Computed values

| crystal | space group | system | method | remark | result |
|---|---|---|---|---|---|
| Ir2Au2Ga3Al3 | No. 6 | uniaxial strain ε = +1.6% along [001] | DFT-LDA | - | lattice parameter a 5.163 angstrom; b 4.202 angstrom; c 7.470 angstrom; theoretical density 10.95 g/cm^3; mean nearest-neighbour distance 2.510 angstrom; minimum distance from Au to its nearest neighbors 2.467 angstrom |
| TlGaSb2 | No. 115 | - | r²SCAN | - | elastic stiffness coefficient c44 26.20 GPa; ν_H 0.282; aggregate compressional wave velocity V_P 3.329 km s⁻¹; speed of sound (shear waves, polycrystal) 1.833 km s⁻¹; Θ_D (elastic) 189.8 K |
| Mn2PBr | No. 160 | - | DFT-LDA | - | net magnetic moment μ 0.5 μB per atom |
| HfVO4 | No. 65 | +3% (001) biaxial strain | GGA-PBEsol | - | longest V bond length in the first coordination shell 1.974 angstrom; perpendicular strain ε_⊥ along the (001) normal -2.356 % |
| Hf3SiO4 | No. 44 | - | GGA-PBE | - | ΔE_f -2.1 eV/atom |
| YAlN2 | No. 166 | - | revPBE | - | calculated band gap 0.8 eV |
| ordered In0.5Ga0.5Se | No. 31 | - | GGA-PBEsol | - | min. optical phonon freq. at Γ (imag. as negative) 40.86 cm-1 |
| CuBiS3 | No. 167 | P = 6 GPa | PBE+D3 | - | volume 19 Å³ per atom |
| In4SSeTe4 | C2/m | at 4 GPa | PBE+D3(BJ) | - | density of electronic states g(E) within roughly 0.2 eV on either side of the Fermi level 0.353 states/eV per atom |
| SrTi2SnS6 | No. 123 | P = 2 GPa | MS2 | - | density of electronic states g(E) within roughly 0.2 eV on either side of the Fermi level 0.205 states/eV per atom |
| CdPbS2 | No. 160 | at the lattice parameters of CdHgS2 | GGA-PBE | without LO-TO splitting | ω_max(Γ) 319 cm-1 |
| GaAlSb2 | P3m1 | -1.5% biaxial strain in the (10-10) plane, other dimensions held | GGA-PBEsol | - | calculated E_g^dir 0.431 eV |
| CsLaNF | No. 160 | - | GGA-PBE | - | volume 23 Å³ per atom |
| TiIrBr6 | No. 5 | - | PBE+rVV10L | - | maximum atom-resolved spin moment 0.830 μB |
| HfNiSi2 | No. 25 | - | GGA-PBEsol | - | lattice parameter a 3.724 angstrom; b 12.76 angstrom; c 4.875 angstrom; theoretical density 8.412 g/cm^3; mean nearest-neighbour distance 2.432 angstrom; minimum distance from Si to its nearest neighbors 2.327 angstrom |
| δ-niobium nitride | - | - | GGA-PBEsol | without LO-TO splitting | ω_max(Γ) 406 cm-1 |
| orthorhombic tridymite (silica) | No. 20 | under uniaxial strain of -4.5% in the [010] direction, other dimensions fixed | non-SCC DFTB (tight binding) | - | strain energy 7.793 meV per atom; σ (uniaxial, tension positive) -3.949 GPa |
| Nb2SnO6 | No. 164 | at the lattice parameters of Nb2TiO6 | GGA-PBEsol | doubtful | density of electronic states g(E) within roughly 0.2 eV on either side of the Fermi level 0.246 states/eV per atom |
| cubic barium zirconate | - | - | revPBE | - | electron effective mass m* 0.51 mₑ |
| ordered Mg0.75Zn0.25O | No. 166 | -2% (0001) biaxial strain | GGA-PBE | - | calculated E_g^dir 3.272 eV |
| Cd3Pb | R-3m | - | MACE-MPA-0 (machine-learned potential) | - | volume 26 Å³ per atom |
| SnSi4C5 | I-4m2 | - | MACE-MPA-0+D3(BJ) (machine-learned potential) | - | min. optical phonon freq. at Γ (imag. as negative) 126.5 cm-1 |
| Ag2NiSn | No. 59 | - | SevenNet-0 (machine-learned potential) | - | volume 17 Å³ per atom |
| Heusler FeCo2Ge | No. 225 | P = 5 GPa | GGA-PBE | - | volume 11 Å³ per atom |